AlGaBN<sub>3</sub> [P3m1], at 4.5 gigapascals
functional: PET-MAD-S 1.6 (machine-learned potential)
average volume per atom: 9.1 Å³ per atom

Zn<sub>2</sub>Hg<sub>3</sub>CdTe<sub>6</sub> [P3m1]
functional: Stillinger-Weber (force field)
Hill-averaged shear modulus G<sub>H</sub>: 17.02 GPa
Young's modulus E in the Hill approximation: 45.51 GPa
elastic stiffness constant C<sub>11</sub>: 74.85 GPa
elastic stiffness constant C<sub>12</sub>: 36.71 GPa
elastic stiffness constant C<sub>13</sub>: 31.57 GPa
elastic stiffness constant C<sub>33</sub>: 69.28 GPa

CdPtAs2 [R3m], at the lattice parameters of MgPtAs2
functional: DFT (PBE)
mean nearest-neighbour distance: 2.453 Å
avg. NN distance at the Cd site (4 neighbors): 2.638 Å

ordered Hf<sub>0.5</sub>Zr<sub>0.5</sub>Se<sub>2</sub>, freestanding sheet
functional: r2SCAN meta-GGA
CBM depth below vacuum: 5.09 eV

FeMoPSb [P3m1]
functional: MACE-MPA-0 (machine-learned potential)
remark: without LO-TO splitting
maximum zone-center phonon frequency (no LO-TO splitting): 304 1/cm

Ga2NP [P-6m2]
functional: r²SCAN+D3(BJ)
average DOS within approximately ±0.2 eV of the Fermi level: 0.025 states/eV per atom

TaBiPb<sub>2</sub>O<sub>6</sub> [Pmm2]
functional: HSE06@PBE
computed bandgap: 2.31 eV

ReSeTe [P-6m2]
functional: r²SCAN+rVV10
remark: doubtful: it includes the strain energy of another functional's geometry
heat of formation: 0.05 eV atom⁻¹